Task: estimate the DFT-PBE result for ZrCoBi (space group F-43m) (remark: doubtful).
Answer: average high-frequency dielectric constant 20.86 and directionally averaged long-wavelength refractive index 4.567

Task: estimate the DFT-PBEsol result for ordered Mg0.2Zn0.8O (space group I-4).
Answer: lowest ω_opt(Γ) (< 0 if imaginary) 130.4 cm-1

Q: What does PBEsol+D3 give for a 2D sheet of In2Ga2SeS3 (remark: doubtful)?
A: The directional harmonic mean hole mass ⟨1/m_h*⟩⁻¹ is 0.321 m₀.

Q: What does DFT-PBEsol give for the (100) surface of SrRuO3 (space group Pnma) (5.5 Å film)?
A: The WF is 4.33 eV.
Experimentally, SrRuO3 (Pnma) has a work function of 5.3 eV (approximate value).

Task: estimate the DFT (r2SCAN) result for Cd_Au (next to 5 In and 3 Sn) in Au2In3Sn (space group R-3m) (doped with 8.33% cadmium).
Answer: unit-cell edge length a 4.668 Å, c lattice constant 46.57 Å, average of the 8 shortest interatomic distances from the doping site 2.961 Å and volume change per atom 1.326 %

Q: What does PBE+D3(BJ) give for the (110) surface of AlN (space group Fm-3m) (8.6 Å film)?
A: The calculated band-gap energy is 1.05 eV.
As measured, bulk AlN (wurtzite, P63mc) has a band gap of 6.23 eV.

Task: estimate the RPBE result for the HfSnO4(010) surface (space group P2_1/m) (5.2 Å thick film) (remark: doubtful: it includes the strain energy of another functional's geometry).
Answer: γ_surf 1.28 J/m2

Task: estimate the DFT-PBE result for neutral V_N (site 5 of 5) in ordered In0.4Ga0.6N (space group R3m) (30-site supercell) (remark: doubtful).
Answer: total magnetization of the cell 0.095 μB and largest local spin magnetic moment μ_spin 0.038 μB

Task: estimate the PET-OMat-S (machine-learned potential) result for MoReS2Se2 (space group P2_1/m) (remark: doubtful: it includes the strain energy of another functional's geometry).
Answer: E_f -0.50 eV/atom

Task: estimate the HSE06@PBE result for a neutral O vacancy (site 4 of 4) in MgCdZn2O4 (space group Pm) (32-atom cell).
Answer: calculated widest DOS gap near the Fermi level E_F 2.584 eV and calculated HOMO-LUMO gap 2.584 eV

Q: What does DFT-PBEsol give for a (110) thin film of CuZn (about 8 Å thick, with nickel in place of the outermost copper)?
A: The WF is 4.77 eV.

Q: What does PBE+D2 give for the (0001) surface of delta-Al3Ni2 (space group P-3m1) (4.9 Å film) (remark: doubtful: it includes the strain energy of another functional's geometry)?
A: The γ_surf is 2.01 J/m2.

Q: What does DFT (r2SCAN) give for Ga_Sn in a sheet of HfSnMoS6 (1-in-4 replacement)?
A: The total magnetization of the cell is 1 μB.

Q: What does DFT (r2SCAN) give for neutral H_i in Au (space group Fm-3m) (27-site supercell) (remark: doubtful: the k-mesh, or the interpolation on it, may be too coarse)?
A: The density of electronic states g(E) within roughly 0.4 eV on either side of the Fermi level is 0.268 states/eV per atom.

Task: estimate the DFT-PBEsol result for neutral V_Mo (site 4 of 5) in TaWMo5P7 (space group P3m1) (pure-element reservoirs, 42-atom supercell) (remark: doubtful: it includes the strain energy of another functional's geometry).
Answer: E_form 2.68 eV

Task: estimate the DFT (LDA) result for the Ga2NAs(11-20) surface (space group P3m1) (3.6 Å thick film).
Answer: ionization potential (IP) 5.40 eV

Task: estimate the DFT (LDA) result for a 2D sheet of Bi3SbSe2Te4 (space group Cm) (thickness of 2 layers) (remark: doubtful).
Answer: CBM depth below vacuum 5.33 eV

Q: What does DFT-PBEsol give for Cl substituting for S in Cd2SSe (space group R-3m) (1 in 7)?
A: The unit-cell edge length a is 3.923 Å, the c lattice constant is 19.16 Å, the average of the 6 shortest interatomic distances from the doping site is 2.886 Å and the volume change per atom is 1.140 %.

Q: What does DFT-PBEsol give for the (11-20) surface of Ba2SrSi6 (space group P-3m1) (4.0 Å film) (remark: doubtful)?
A: The density of electronic states g(E) within roughly 0.2 eV on either side of the Fermi level is 0.436 states/eV per atom.

Q: What does PBE+D3(BJ) give for a 2D sheet of ordered AlTe0.5Se0.5 (space group R3m) (thickness of 4 layers) (remark: doubtful)?
A: The CBM depth below vacuum is 4.30 eV.

Task: estimate the DFT (r2SCAN) result for the TiSi2-type TiGe2(010) surface (4.3 Å thick film).
Answer: γ_surf 1.42 J/m2

Task: estimate the PET-OMat-S (machine-learned potential) result for the Ni3C(10-10) surface (space group R-3c) (3.9 Å thick film).
Answer: γ_surf 2.25 J/m2

Task: estimate the PBE+D4 result for a 2D sheet of BN.
Answer: ionization potential (IP) 5.80 eV

Task: estimate the AM05 result for Te_P (site 1 of 3) in Ca2Cu6P5 (space group I4/mmm) (doped with 10% tellurium).
Answer: density of electronic states g(E) within roughly 0.4 eV on either side of the Fermi level 0.311 states/eV per atom